r2SCAN meta-GGA predicts that Li<sub>2</sub>La<sub>2</sub>Si<sub>3</sub> (space group Cmcm) has a bulk modulus of 66 GPa.
r2SCAN meta-GGA predicts that PbSnTeO<sub>6</sub> (space group P-31c) has a bulk modulus of 103 GPa.
r2SCAN meta-GGA gives Ag<sub>6</sub>ScF<sub>12</sub> (space group R-3) a bulk modulus of 65 GPa.
r2SCAN meta-GGA gives Mn<sub>2</sub>Fe<sub>3</sub>Ge (space group P6<sub>3</sub>/mmc) a bulk modulus of 124 GPa.
r2SCAN meta-GGA gives Y<sub>2</sub>Zn<sub>17</sub> (space group R-3m) a bulk modulus of 95 GPa.
r2SCAN meta-GGA gives Sc<sub>4</sub>AlN<sub>3</sub> (space group P6<sub>3</sub>/mmc) a bulk modulus of 147 GPa.
r2SCAN meta-GGA predicts that ZrTiN (space group I4<sub>1</sub>md) has a bulk modulus of 174 GPa.
r2SCAN meta-GGA gives Sc<sub>4</sub>RuAl<sub>3</sub> (space group Im-3m) a bulk modulus of 100 GPa.
r2SCAN meta-GGA gives Ag<sub>2</sub>FeSnTe<sub>4</sub> (space group I-42m) a bulk modulus of 43 GPa.
r2SCAN+U predicts that CrTiO<sub>3</sub>(OH) (space group Pmc2<sub>1</sub>) has a bulk modulus of 133 GPa.
r2SCAN meta-GGA gives CaBi<sub>2</sub>Se<sub>4</sub> (space group Pm) a bulk modulus of 25 GPa.
r2SCAN meta-GGA predicts that KNi4P2 (space group Cmmm) has a bulk modulus of 65 GPa.
r2SCAN meta-GGA predicts that InAlN<sub>2</sub> (space group Pmc2<sub>1</sub>) has a bulk modulus of 172 GPa.
r2SCAN+rVV10 predicts that MgRh2 (space group P63/mmc) has a bulk modulus of 174 GPa.
r2SCAN meta-GGA predicts that TaAu3 (space group P4/mmm) has a bulk modulus of 173 GPa.
r2SCAN meta-GGA predicts that MgPd<sub>2</sub> (space group Pnma) has a bulk modulus of 128 GPa.
r2SCAN meta-GGA predicts that CsK(BH4)2 (space group R-3m) has a bulk modulus of 14 GPa.
r2SCAN meta-GGA gives BaInSn (space group P3m1) a bulk modulus of 35 GPa.
r2SCAN meta-GGA gives Hf<sub>5</sub>Sb<sub>4</sub> (space group P6<sub>3</sub>/mcm) a bulk modulus of 118 GPa.
r2SCAN meta-GGA predicts that LiMnN<sub>2</sub> (space group I-42d) has a bulk modulus of 98 GPa.
r2SCAN+U gives Y<sub>3</sub>MoO<sub>6</sub> (space group R-3) a bulk modulus of 159 GPa.
r2SCAN+rVV10 gives SrGaGe (space group P6<sub>3</sub>/mmc) a bulk modulus of 53 GPa.
r2SCAN+rVV10 predicts that LiZrSe<sub>2</sub> (space group P-3m1) has a bulk modulus of 59 GPa.
r2SCAN+rVV10 predicts that shandite-type Rh<sub>3</sub>Sn<sub>2</sub>S<sub>2</sub> has a bulk modulus of 125 GPa.